Simulation summary

transition-state theory with Eckart tunneling on ωB97M-V//ωB97X-D3(BJ) gives the metathesis reaction SnCl4 + Al(C2H5)3 → Sn(C2H5)Cl3 + Al(C2H5)2Cl in the gas phase (remark: not checked against measurements; overstated, as the saddle lies below the reactants) a log10 of the per-collision reaction probability at 100 °C in the high-pressure limit of -4.6, a log10 of the per-collision reaction probability at 200 °C in the high-pressure limit of -4.9, a log10 of the per-collision reaction probability at 300 °C in the high-pressure limit of -5.1 and a log10 of the per-collision reaction probability at 400 °C in the high-pressure limit of -5.2. r²SCAN+rVV10//rev-vdW-DF2 predicts that the conversion of adsorbed H2O and adsorbed chlorine into adsorbed HCl and adsorbed OH on Al/Ni-terminated NiAl(110) (remark: the same calculation in rev-vdW-DF2 missed its lab check; a lower minimum lies just before the saddle) has an activation energy Ea (reference: reactants adsorbed separately) of 0.94 eV. RPBE on rescaled r²SCAN geometries gives interstitial P in TiSi2 (space group Fddd) (another low site, P takes a site of Si and pushes that atom out, P next to 3 Si and 4 Ti, host Si displaced off the lattice sites, 0.44 Å from the nearest ideal Si site) (remark: not checked against measurements; a lower, broken-up form of the interstitial isn't counted) a relative energy (above r2SCAN's most stable site, which has P next to 4 Si and 4 Ti, host Si displaced off the lattice sites; without zero-point energy) of -0.01 eV. scalar-relativistic r²SCAN gives an isolated pair of neutral Rb and Cs atoms (lowest electronic state found, the interaction energy over the bare nuclei's repulsion) (remark: not checked against measurements) a screening function of the repulsive pair potential at 2.4 Å of 0.000293, a screening function of the repulsive pair potential at 2.6 Å of 0.000182, a screening function of the repulsive pair potential at 2.8 Å of 0.000114, a screening function of the repulsive pair potential at 3 Å of 7.06e-05, a screening function of the repulsive pair potential at 3.25 Å of 3.4e-05 and a screening function of the repulsive pair potential at 3.5 Å of 7.25e-06.